Simulation summary

DD-PBE0 run on O interstitial in amorphous In-Ga-O (In:Ga = 1:5), at a site where it rests at charge 0 as a peroxide ion, with O bonded to Ga at 1.93 Å, Ga at 2.01 Å, and O bonded to Ga at 1.94 Å, Ga at 2.18 Å (remark: a learned potential made the glass; not checked against measurements, and a related check on crystals missed; one site in one model) finished: transition level below conduction band (0/-2) = 1.91 eV, transition level above valence band (0/-2) = 2.47 eV
HSE06 on r2SCAN geometries run on amorphous phase of In-Ga-Zn-O with 5:1:3 cation stoichiometry, Zn atom (bonded to 4 O; 3.69 Å from the defect) at an O vacancy holding one H (charge +1; as H on metal; the missing O was bonded to 2 In and 2 Zn; nearest metals Zn at 1.7 Å, In at 2.5 Å, In at 2.7 Å, Zn at 2.8 Å and Ga at 3.1 Å) (remark: such values missed their lab check; a learned potential made the glass; includes a lasting rearrangement of the glass) finished: quadrupole coupling C_Q of ⁶⁷Zn = -27.7 MHz
GGA-PBEsol run on C49 TiSi2 [#63], r2SCAN structure, axes a < c < b finished: ballistic conductance per area (across the (111) plane) = 0.376 ×10¹⁵ S/m²
transition-state theory on r2SCAN+rVV10 run on native oxide of molybdenum, modeled as amorphous MoO3 with 4.1 OH per nm², reaction HfCl4 → HfCl3* + Cl*, 1.46 nm² cell, gas at 10 Pa (remark: this method missed its lab check on sticking probabilities; an upper limit; from a constrained structure, not a true saddle; one patch of a glass that a learned potential made; other bonds change too; the product can fall back, so it assumes a further step that takes 1 s; with estimated vibrations) finished: log10 of the net rate per site in s⁻¹, ignoring competing reactions (150 °C) = -1.7, log10 of the net rate per site in s⁻¹, ignoring competing reactions (250 °C) = -4.0, log10 of the net rate per site in s⁻¹, ignoring competing reactions (350 °C) = -5.6, log10 of the net rate per site in s⁻¹, ignoring competing reactions (450 °C) = -6.7
rev-vdW-DF2 run on BCl* + * → B* + Cl* on Mo(321), with * a surface site finished: B-Cl distance in the transition state (breaking bond) = 2.16 Å, magnitude of the transition state's imaginary frequency (rigid slab) = 104 cm-1, net Bader charge on the adsorbate in the transition state = -1.00 e, zero-point correction to the forward barrier = -0.01 eV
rev-vdW-DF2 with HSE06 band edges run on ordered Hf0.5Zr0.5O2 [#2], sulfur-for-oxygen substitution, an ordered alloy, on the 2i site with 1 Hf + 2 Zr + 1 O neighbours at a mean 2.20 Å, with the pure elements as reservoirs (remark: not checked against measurements) finished: formation energy with Fermi level in mid gap = 4.89 eV, most stable charge with Fermi level in mid gap = 0.00 e
HSE06 (partly with r2SCAN force constants) + T-matrix and Boltzmann transport run on C [Fd-3m], interstitial Fe, charge +1, 1 unpaired electron, no free-carrier scattering (remark: the same calculation in r2SCAN missed its lab check on dopants that give free carriers; leaves out scattering by the defect's spin or reorientation; rough, as it's largely extrapolated to long waves; from a small supercell, whose images affect the defect strongly) finished: lattice thermal conductivity at 300 K (1e21 defects/cm³) = 112 W/(m K)
scalar-relativistic r2SCAN run on an isolated pair of neutral P and Ca atoms, lowest electronic state found, spin-unrestricted finished: net number of unpaired spins (0.15 Å apart) = 3, net number of unpaired spins (0.2 Å apart) = 3, net number of unpaired spins (0.25 Å apart) = 3, net number of unpaired spins (0.3 Å apart) = 3, net number of unpaired spins (0.35 Å apart) = 1, net number of unpaired spins (0.4 Å apart) = 1
r²SCAN run on hexagonal GaN, lanthanum-for-gallium substitution finished: distance from the La atom to its nearest neighbour, N (charge +1) = 2.26 Å, displacement of the La atom from the lattice site (charge +1) = 0.24 Å, distance from the La atom to its nearest neighbour, N (charge 0) = 2.28 Å, displacement of the La atom from the lattice site (charge 0) = 0.04 Å
LDA run on layered hexagonal (held flat) AlN with Ca on 8.33% of the cation sites and Si on 8.33% of the cation sites, clamped to the wurtzite phase's (0001) plane at -1% biaxial strain, one quasi-random Al40Ca4Si4N48 cell (remark: not checked against measurements) finished: lattice constant a = 3.092 Å, lattice constant c = 4.476 Å
ωB97M-V/SMD//B3LYP-D4 run on wet-etch step in which HF in water breaks the In-As bond of the InAs cluster model In(OH)2(H2O)-AsH2, 3 further explicit waters, etchant at 1 mol/L, a path on which the metal first binds the new group (remark: this method missed its lab check; no saddle was found, so a constrained structure stands in for it; includes the metal's uptake of water; the metal may hold too few waters) finished: electronic energy of the first transition state relative to the separated reactants (In-F forms) = -43.8 kJ/mol
optB88-vdW//r2SCAN+rVV10 run on amorphous HfO2 surface bearing 6.7 OH groups per nm², reaction O-H* + Hf(MeCp)2Me2 → O-Hf(MeCp)2Me* + CH4 (Hf(MeCp)2Me2 = dimethylbis(methylcyclopentadienyl)hafnium) at a full inhibitor layer of (dimethylamino)trimethylsilane (bound by SiMe3(NMe2) + H* → SiC3H9* + C2H7N; 2.5 per nm²), 1.19 nm² cell (remark: not checked against measurements; a surface atom is drawn up, over an unknown barrier; an unconfirmed saddle; one patch of a glass that a learned potential made) finished: transition-state energy (relative to the separated reactants) = 1.23 eV, activation barrier (from the adsorbed state) = 2.25 eV, shift of the transition-state energy by the inhibitor (inhibited less uninhibited surface, each at its best site) = 1.82 eV
optB88-vdW//rev-vdW-DF2 run on the reaction CCHCHC(O)CHC* → CHCHC* + CCHCO* on Ru(10-15) (remark: not checked against measurements) finished: reaction energy (each species adsorbed separately) = -0.33 eV
HSE06+D3(BJ)//r2SCAN+rVV10 run on Nb6 cluster adsorbed on monolayer MoS2, lowest form found, unreacted with the surface (remark: the same calculation in r2SCAN+rVV10 missed its lab check; rests on an intact structure that is metastable against reacting with the surface) finished: energy to split into adsorbed clusters of 4 and 2 atoms = 3.27 eV
r²SCAN run on AlN [#186], (10-10) cleavage through a layer of interstitial H, wurtzite structure, 1.62 H per nm² or 1 per 4 primitive cells of the plane, neutral cell, cut between atomic planes 1.79 Å apart, with Al and N outermost on both sides (remark: not checked against measurements) finished: change in the rigid work of separation per H atom (from the pure crystal's) = -1.13 eV, peak traction (in rigid separation) = 43.0 GPa, relative change in the peak traction (from the pure crystal's) = -3.5 %
r²SCAN run on a-InGaZnO4 at a low density of 5.53 g/cm³, O atom (of a hydroxyl; neighbours Ga at 1.94 Å (which has 4 O), Zn at 2.00 Å (4 O), In at 2.34 Å (5 O); H at 1.005 Å; 1.0 Å from the defect) at an O vacancy holding two H (charge +2; as one H on metal and a hydroxyl; the missing O was bonded to 2 In and 1 Zn; nearest metals In at 2.1 Å, In at 2.1 Å, Zn at 2.6 Å, Zn at 3.6 Å and Zn at 3.6 Å) (remark: not checked against measurements; a learned potential made the glass; without the cell's charged background, about 0.2 eV higher per unit of positive charge; with the core hole its sign may differ) finished: initial-state O 1s binding-energy shift (relative to its element's mean in the defect-free film) = 1.85 eV, initial-state O 1s binding-energy shift (relative to the same atom without the defect) = 1.94 eV
transition-state theory on r2SCAN+rVV10 run on a-HfF4, ligand transfer F* + SiCl4 → Cl* + SiFCl3, which hands Cl to a top Hf atom (originally bonded to 6 F), 1.39 nm² cell (remark: this method missed its lab check on barriers; one site of one small amorphous model) finished: log10 of the rate of crossing the barrier in s⁻¹ (from the gas at 1 Torr, per free site, 150 °C) = -1.8, log10 of the rate of crossing the barrier in s⁻¹ (from the gas at 1 Torr, per free site, 250 °C) = -1.4, log10 of the rate of crossing the barrier in s⁻¹ (from the gas at 1 Torr, per free site, 350 °C) = -1.1, log10 of the rate constant of crossing the barrier in s⁻¹ (from the adsorbed state, 150 °C) = 3.7, log10 of the rate constant of crossing the barrier in s⁻¹ (from the adsorbed state, 250 °C) = 5.1, log10 of the rate constant of crossing the barrier in s⁻¹ (from the adsorbed state, 350 °C) = 6.0
transition-state theory on HSE06-D3(BJ)//r2SCAN+rVV10 run on fluorinated α-Al2O3(0001) with 15.3 F/nm², ligand transfer F* + SiCl4 → Cl* + SiFCl3, which hands Cl to a top Al atom (originally bonded to 3 O and 3 F; already with 1 Cl in place of as many F), 1.37 nm² cell (remark: r2SCAN+rVV10 missed its lab check on barriers; a higher saddle may lie on the way; a surface atom is also pulled from its site) finished: log10 of the rate of crossing the barrier in s⁻¹ (from the gas at 1 Torr, per free site, 150 °C) = -27.3, log10 of the rate of crossing the barrier in s⁻¹ (from the gas at 1 Torr, per free site, 250 °C) = -21.6, log10 of the rate of crossing the barrier in s⁻¹ (from the gas at 1 Torr, per free site, 350 °C) = -17.7, log10 of the rate constant of crossing the barrier in s⁻¹ (from the adsorbed state, 150 °C) = -21.1, log10 of the rate constant of crossing the barrier in s⁻¹ (from the adsorbed state, 250 °C) = -14.6, log10 of the rate constant of crossing the barrier in s⁻¹ (from the adsorbed state, 350 °C) = -10.2
HSE06 run on zinc-blende GaAs, chlorine-for-arsenic substitution, in its lowest form at each charge finished: change in formation energy at a hydrostatic volume change of -1.5% (charge 0) = 10 meV, change in formation energy at a hydrostatic volume change of +1.5% (charge 0) = -18 meV, change in formation energy at -2% biaxial strain in the (001) plane in the most favourable orientation (charge 0) = -294 meV, change in formation energy at -1% strain under uniaxial stress along [110] in the most favourable orientation (charge 0) = -124 meV, change in formation energy at +1% strain under uniaxial stress along [110] in the most favourable orientation (charge 0) = -45 meV
PBEsol + dilute-defect thermodynamics run on Mo3Al [Pm-3n], Mo vacancy (remark: not checked against measurements) finished: effective formation energy at low temperature (stoichiometric crystal) = 3.31 eV
HSE06 on r2SCAN+rVV10 geometries run on Hf0.5Zr0.5O2 in the tetragonal P42/nmc phase with 6.25% titanium substitution on the cation sublattice, clamped to the polar phase's (001) plane at -3% biaxial strain, in its own lowest orientation, one quasi-random Hf15Zr15Ti2O64 cell (remark: the same calculation in r2SCAN+rVV10 missed its lab check) finished: energy relative to the polar Pca21 film = -1.8 meV per formula unit
B2GP-PLYP-D3(BJ)//ωB97X-D3(BJ) run on PCl⁺ formation from gas-phase PHCl (e⁻ + PHCl → PCl⁺ + H + 2e⁻) (remark: not checked against measurements) finished: thermochemical threshold energy at 0 K = 12.11 eV
scalar-relativistic r2SCAN run on isolated system of one neutral beryllium atom and one neutral tellurium atom, lowest electronic state found, positive if the Te end is positive finished: dipole moment (0.125 Å apart) = 3.02 D, dipole moment (0.15 Å apart) = -0.92 D, dipole moment (0.2 Å apart) = -0.47 D, dipole moment (0.25 Å apart) = -0.38 D, dipole moment (0.3 Å apart) = -0.53 D, dipole moment (0.35 Å apart) = -1.00 D
rev-vdW-DF2 run on solid Rh(C6H4F3)(PMe3)(C2H4) (C6H4F3 has SMILES FC(F)(F)[c-]1cccc1), molecular crystal, space group Pbca, 8 formula units per primitive cell finished: density = 1.779 g/cm³, shortest lattice constant = 10.594 Å, middle lattice constant = 14.259 Å, longest lattice constant = 16.814 Å
transition-state theory on rev-vdW-DF2//r2SCAN+rVV10 run on TiN(111) with a full monolayer of O at the next-layer N lattice sites and 1/3 ML H bonded to O, (dimethylamino)trimethylsilane adsorbed, 0.93 nm² cell (remark: not checked against measurements) finished: Arrhenius activation energy of molecular desorption (250 °C) = 1.06 eV, log10 of the rate constant of molecular desorption in s⁻¹ (150 °C) = 5.7, log10 of the rate constant of molecular desorption in s⁻¹ (250 °C) = 8.2, log10 of the rate constant of molecular desorption in s⁻¹ (350 °C) = 9.8, log10 of the rate constant of molecular desorption in s⁻¹ (450 °C) = 10.9
PBEsol on HSE06 geometries run on low quartz (SiO2), defect pair of fluorine at an interstitial site and an aluminum-for-silicon substitution, charge +1, spin 1/2, about C1 symmetry, nucleus: O with 2 Si at 1.59 to 1.63 Å, 2.62 Å from the atom with the most spin (remark: a lower, rearranged state exists; HSE06, which gave the structure, may spread the hole too far) finished: isotropic ¹⁷O hyperfine coupling a = -0.18 MHz, axial ¹⁷O hyperfine coupling b (A∥ = a + 2b) = -4.50 MHz, quadrupole coupling eQVzz/h of ¹⁷O = -4.94 MHz, net spin on the atom (in its Voronoi cell) = 0.027 electrons
HSE06 ΔSCF on r2SCAN geometries run on amorphous In-Ga-Zn oxide (In:Ga:Zn = 1:4:1), In atom (with a share of the trapped electrons; neighbours O at 2.11, 2.23, 2.27 and 2.46 Å; nearest metal Ga at 2.66 Å; 4.24 Å from the defect) at interstitial H (charge -1; as a hydroxyl; nearest metals Ga at 2.4 Å, Ga at 2.5 Å, Ga at 2.9 Å, In at 3.1 Å and Ga at 3.3 Å) (remark: not checked against measurements; a learned potential made the glass; metals trap two of the electrons, and in HSE06 such forms are almost never as stable as charge +1; without the cell's charged background, about 0.2 eV higher per unit of positive charge) finished: core-level In 3d binding-energy shift (relative to its element's mean in the defect-free film) = -0.86 eV
optB88-vdW//r2SCAN+rVV10 run on bare W(110), reaction [C4H10O3P]H* + MoCl5 → [C4H10O3P]MoCl4* + HCl at a full inhibitor layer of butylphosphonic acid (bound by BuPO3H2 → PC4H10O3* + ½ H2; 5.4 per nm²), 1.48 nm² cell (remark: not checked against measurements; from a constrained structure, not a true saddle) finished: transition-state energy (relative to the separated reactants) = 0.75 eV
r²SCAN run on NiSi [#62], free-standing (010) nanofilm (thickness 0.67 nm), 4 atomic layers, with 3.5 N atoms/nm² adsorbed in an ordered layer on the top face, 300 K, current along [001] (remark: not checked against measurements) finished: ballistic conductance per width (Fermi level shifted by -0.2 eV) = 3.13 G₀/nm, ballistic conductance per width (Fermi level shifted by -0.1 eV) = 2.65 G₀/nm, ballistic conductance per width (Fermi level shifted by +0.1 eV) = 3.18 G₀/nm, ballistic conductance per width (Fermi level shifted by +0.2 eV) = 3.05 G₀/nm
CCSD(T)//ωB97X-D3(BJ) run on the gas-phase dissociative electron attachment e⁻ + SOF3 → SOF2⁻ + F (remark: not checked against measurements) finished: thermochemical threshold energy at 0 K = -0.21 eV
r2SCAN+rVV10//rev-vdW-DF2 run on H atom transfer from adsorbed CH3CH2CH2 to the Si-terminated TaSi2(10-12) surface, leaving CH3CH2CH* (remark: not checked against measurements) finished: reaction energy (each species adsorbed separately) = 0.18 eV
transition-state theory on CCSD(T)//PBE0-D3(BJ) run on gas-phase reaction InH2(hmds) → InH + SiMe3(NHSiMe3), hmds: bis(trimethylsilyl)amido (remark: not checked against measurements) finished: log10 of the high-pressure rate constant in s⁻¹ (200 °C) = -7.2, log10 of the high-pressure rate constant in s⁻¹ (300 °C) = -3.7, log10 of the high-pressure rate constant in s⁻¹ (400 °C) = -1.1